First-principles data

Crystal	Space group	Case	Method	Remark	Result
La2Co2GeSi	P4mm, tetragonal	As substituting for Ge (As_Ge), 1 out of 4	PBEsol+DMFT	-	largest lasting moment of a d shell in the paramagnet 0.389 μB; largest instantaneous moment of a d shell 1.438 μB
iron diindium tetrasulfide (FeIn2S4)	I-42m, tetragonal	(101)-oriented surface, t_film = 9.9 Å	PBEsol+DMFT	-	largest lasting moment of a d shell in the paramagnet 3.268 μB; largest instantaneous moment of a d shell 3.354 μB
ZrTiSn	I4/mmm, tetragonal	-	PBEsol+DMFT	-	largest lasting moment of a d shell in the paramagnet 0.508 μB; largest instantaneous moment of a d shell 1.713 μB; mass enhancement of the quasiparticles 1.412
CaMnOS	Cmc2_1, orthorhombic	neutral S-site vacancy (V_S), cell size N_atoms = 32	PBEsol+DMFT	not the ground state	largest lasting moment of a d shell in the paramagnet 4.828 μB; largest instantaneous moment of a d shell 4.846 μB